DFT results

Sn2Cu3Pd4 (C2/m, #12), +2% isotropic strain within the (100) plane; DFT-r2SCAN (remark: doubtful); energy relative to the unstrained structure 8.791 meV atom⁻¹
Ni9Fe2Cr (P4/mmm, #123); MACE-MPA-0 (machine-learned potential); lowest zone-centre optic mode frequency (negative when imaginary) 110.3 1/cm